Calculated properties

Within r²SCAN, monoclinic SrGaTaO₅ [C2/c, monoclinic] is found to have an elastic shear modulus of 51 GPa and a Young's modulus of elasticity of 134 GPa.

orthorhombic LaFeAl₄ [Pmma, orthorhombic] was studied in r²SCAN, where its elastic shear modulus equals 58 GPa and its Young's modulus of elasticity equals 141 GPa.

Within r2SCAN+rVV10, tetragonal ordered Mg₀.₂₅Cd₀.₅Zn₀.₂₅Te [I4̄, tetragonal] is found to have an elastic shear modulus of 16 GPa and a Young's modulus of elasticity of 42 GPa.

orthorhombic Sc₇Pt₂Te₂ [Imm2, orthorhombic] was studied in r2SCAN+rVV10, where its elastic shear modulus equals 39 GPa and its Young's modulus of elasticity equals 101 GPa.

triclinic ordered Hf₀.₂₅Zr₀.₇₅O₂ [P1̄, triclinic] was studied in r²SCAN, where its elastic shear modulus equals 95 GPa and its Young's modulus of elasticity equals 244 GPa.

Within r²SCAN, orthorhombic Cs₂HfO₃ [Cmcm, orthorhombic] is found to have an elastic shear modulus of 21 GPa and a Young's modulus of elasticity of 55 GPa.

MoSi2-type Hf2Cu [I4/mmm] was studied in r²SCAN, where its elastic shear modulus equals 60 GPa and its Young's modulus of elasticity equals 156 GPa.

Within r²SCAN, tetragonal Y₂SiS [I4₁/amd, tetragonal] is found to have an elastic shear modulus of 55 GPa and a Young's modulus of elasticity of 133 GPa.

Within r²SCAN, monoclinic Na₂OsO₅ [Cc, monoclinic] is found to have an elastic shear modulus of 14 GPa and a Young's modulus of elasticity of 36 GPa.

PbFe2(AsO4)2(OH)2 [Cc] was studied in r2SCAN+U, where its elastic shear modulus equals 46 GPa and its Young's modulus of elasticity equals 120 GPa.

hexagonal Lu₄AlN₃ [P6₃/mmc, hexagonal] was studied in r²SCAN, where its elastic shear modulus equals 102 GPa and its Young's modulus of elasticity equals 244 GPa.

orthorhombic Sc₂Rh₅Si [Pbam, orthorhombic] was studied in r²SCAN, where its elastic shear modulus equals 83 GPa and its Young's modulus of elasticity equals 218 GPa.

Within r²SCAN, VPd6Cd [P4/mmm] is found to have an elastic shear modulus of 57 GPa and a Young's modulus of elasticity of 154 GPa.

Within r²SCAN, monoclinic Pb₃TiO₅ [P2₁, monoclinic] is found to have an elastic shear modulus of 22 GPa and a Young's modulus of elasticity of 52 GPa.

NaAlSe2 [I4/mcm] was studied in r2SCAN+rVV10, where its elastic shear modulus equals 16 GPa and its Young's modulus of elasticity equals 41 GPa.

cubic BaTh₃₁ [Pm3̄m, cubic] was studied in GGA-PBEsol, where its elastic shear modulus equals 44 GPa and its Young's modulus of elasticity equals 105 GPa.

Within r²SCAN, Cu2MgSnSe4 [I-4] is found to have an elastic shear modulus of 23 GPa and a Young's modulus of elasticity of 60 GPa.

Within r2SCAN+rVV10, hexagonal NdHBr₂ [P6₃/mmc, hexagonal] is found to have an elastic shear modulus of 17 GPa and a Young's modulus of elasticity of 43 GPa.

Within r²SCAN, orthorhombic HfTi₂N₃ [Immm, orthorhombic] is found to have an elastic shear modulus of 180 GPa and a Young's modulus of elasticity of 444 GPa.

Within r²SCAN, stannite Cu₂CdGeS₄ is found to have an elastic shear modulus of 30 GPa and a Young's modulus of elasticity of 79 GPa.

tetragonal Ta₅Ge₃ [I4/mcm, tetragonal] was studied in GGA-PBEsol, where its elastic shear modulus equals 108 GPa and its Young's modulus of elasticity equals 276 GPa.

Within r²SCAN, tetragonal HfAg [P4/nmm, tetragonal] is found to have an elastic shear modulus of 54 GPa and a Young's modulus of elasticity of 143 GPa.

Within r²SCAN, trigonal Ba₃MnNb₂O₉ [P3̄m1, trigonal] is found to have an elastic shear modulus of 76 GPa and a Young's modulus of elasticity of 194 GPa.

orthorhombic Pd₆Ag₅Sb [Pmmm, orthorhombic] was studied in r²SCAN, where its elastic shear modulus equals 39 GPa and its Young's modulus of elasticity equals 108 GPa.

tetragonal ordered Mg₀.₅Hg₀.₅S [P4̄m2, tetragonal] was studied in r²SCAN, where its elastic shear modulus equals 17 GPa and its Young's modulus of elasticity equals 47 GPa.

Within r²SCAN, rhombohedral K₃Mn₂O₈ [R3̄m, rhombohedral] is found to have an elastic shear modulus of 17 GPa and a Young's modulus of elasticity of 42 GPa.

cubic Lu₃TlC [Pm3̄m, cubic] was studied in r²SCAN, where its elastic shear modulus equals 82 GPa and its Young's modulus of elasticity equals 191 GPa.

tetragonal ScMn₂Ga₅ [I4/mmm, tetragonal] was studied in r²SCAN, where its elastic shear modulus equals 64 GPa and its Young's modulus of elasticity equals 154 GPa.

Within r²SCAN, Ti4In2C [Pnnm] is found to have an elastic shear modulus of 57 GPa and a Young's modulus of elasticity of 146 GPa.

Cu2MoBr6 [C2/m] was studied in r2SCAN+rVV10, where its elastic shear modulus equals 12 GPa and its Young's modulus of elasticity equals 30 GPa.

IrTaO4 [I41md] was studied in r2SCAN+rVV10, where its elastic shear modulus equals 82 GPa and its Young's modulus of elasticity equals 225 GPa.

Within r²SCAN, monoclinic SrMn₄O₈ [C2/m, monoclinic] is found to have an elastic shear modulus of 44 GPa and a Young's modulus of elasticity of 113 GPa.